| compound | symmetry | case | functional | remark | d$_{NN}$(P–C) at q = +2 [angstrom] | Δr(P) from the lattice site, q = +2 [angstrom] | d$_{NN}$(P–C) at q = +1 [angstrom] | Δr(P) from the lattice site, q = +1 [angstrom] | d$_{NN}$(P–C) at q = 0 [angstrom] | Δr(P) from the lattice site, q = 0 [angstrom] |
|---|---|---|---|---|---|---|---|---|---|---|
| Si$_2$CN$_4$ (silicon carbodiimide nitride) | Aea2, No. 41 | phosphorus at the nitrogen position, at the 8b Wyckoff position with 1 C nearest neighbours, average distance 1.21 Å | HSE06 | this charge state isn't settled | 1.76 | 1.44 | 1.68 | 1.06 | 1.64 | 0.94 |